Simulation summary

crystal, symmetry, system, functional, metastable transition level above valence band (-1/-2) [eV]
monoclinic HfO2, P21/c, C on O's site next to Sn on Hf's site, PBE0, 3.39